Simulation summary

Calculations on cubic IK$_{2}$O$_{6}$Y (Fm$\bar{3}$m) (under biaxial strain of +2% in the (001) plane) with HSE06 (remark: without LO-TO splitting) yield a top zone-centre optical mode of 790 cm^-1. With HSE06, we obtain for Nb4Pt (C2/m) (remark: without LO-TO splitting) a top zone-centre optical mode of 241 cm^-1. Calculations on cubic CoInPdSc (F$\bar{4}$3m) with PBEsol (remark: without LO-TO splitting) yield a top zone-centre optical mode of 234 cm^-1. With vdW-DF2, we obtain for hexagonal BaCuSb (P$\bar{6}$m2) (remark: without LO-TO splitting) a top zone-centre optical mode of 134 cm^-1. Calculations on SrLiBi (P-6m2) with r²SCAN (remark: without LO-TO splitting) yield a top zone-centre optical mode of 362 cm^-1. Calculations on hexagonal CdMgO$_{3}$Zn (P6$_{3}$mc) with PET-OMAD-S (machine-learned potential) (remark: without LO-TO splitting) yield a top zone-centre optical mode of 585 cm^-1. With r2SCAN+D3(BJ), we obtain for Mg2CaI6 (C2/m) (remark: without LO-TO splitting) a top zone-centre optical mode of 245 cm^-1. Calculations on monoclinic La$_{3}$S$_{3}$Se$_{2}$TeTl$_{3}$ (Cm) ([100], [010] shear strain component = +1.8%) with r²SCAN (remark: without LO-TO splitting) yield a top zone-centre optical mode of 223 cm^-1. Calculations on hexagonal H$_{6}$HfK$_{2}$ (P$\bar{6}$2m) (under biaxial strain of +1% in the (0001) plane) with r²SCAN (remark: without LO-TO splitting) yield a top zone-centre optical mode of 1407 cm^-1. Calculations on hexagonal HfS$_{4}$W (P$\bar{6}$m2) (fixed WMoS$_{4}$ cell) with rVV10 (remark: without LO-TO splitting) yield a top zone-centre optical mode of 412 cm^-1. Calculations on B19 MoIr (Pmma) (-1% uniaxial strain along [001]) with MACE-MPA-0 (machine-learned potential) (remark: without LO-TO splitting) yield a top zone-centre optical mode of 196 cm^-1. Calculations on tetragonal Cu$_{2}$InMg$_{3}$ (P4/mmm) with PBEsol (remark: doubtful: the k-mesh, or the interpolation on it, may be too coarse; without LO-TO splitting) yield a top zone-centre optical mode of 262 cm^-1. With r²SCAN, we obtain for orthorhombic AuClRb$_{2}$ (Cmcm) (remark: without LO-TO splitting) a top zone-centre optical mode of 150 cm^-1. With HSE06+D3, we obtain for rhombohedral Br$_{3}$Si (R$\bar{3}$) (remark: without LO-TO splitting) a top zone-centre optical mode of 554 cm^-1. Calculations on BaCdAsH (P4/nmm) (on the lattice of BaMgAsH) with PET-MAD-S 1.6 (machine-learned potential) (remark: without LO-TO splitting) yield a top zone-centre optical mode of 803 cm^-1. Calculations on trigonal HfSnTe4 (P3m1) with rVV10 (remark: without LO-TO splitting) yield a top zone-centre optical mode of 163 cm^-1. Calculations on In2Sc2AlN5 (R3m) with r²SCAN (remark: without LO-TO splitting) yield a top zone-centre optical mode of 684 cm^-1. Calculations on MgCdTe2 (Pmc21) with r²SCAN (remark: without LO-TO splitting) yield a top zone-centre optical mode of 253 cm^-1. With PBEsol, we obtain for tetragonal N$_{6}$NbZr$_{5}$ (P4/mmm) (remark: without LO-TO splitting) a top zone-centre optical mode of 597 cm^-1. With MACE-MPA-0 (machine-learned potential), we obtain for monoclinic CdCu$_{2}$GeSe$_{3}$Te (Cm) (under uniaxial strain of -1% in the [010] direction) (remark: without LO-TO splitting) a top zone-centre optical mode of 226 cm^-1. With PET-OMAD-S (machine-learned potential), we obtain for tetragonal ordered HgS$_{0.5}$Te$_{0.5}$ (I$\bar{4}$2d) (fixed Cd$_{2}$STe cell) (remark: without LO-TO splitting) a top zone-centre optical mode of 259 cm^-1. Calculations on cubic Se$_{2}$Ti (Fd$\bar{3}$m) with CHGNet 0.3.0 (machine-learned potential) (remark: without LO-TO splitting) yield a top zone-centre optical mode of 200 cm^-1. With HSE06, we obtain for tetragonal LaNRh$_{2}$Si$_{2}$ (I4/mmm) (under biaxial strain of +4.5% in the (100) plane) (remark: without LO-TO splitting) a top zone-centre optical mode of 821 cm^-1. Calculations on monoclinic Al$_{2}$GaN$_{4}$Y (Cm) with PET-OMAD-S (machine-learned potential) (remark: without LO-TO splitting) yield a top zone-centre optical mode of 722 cm^-1.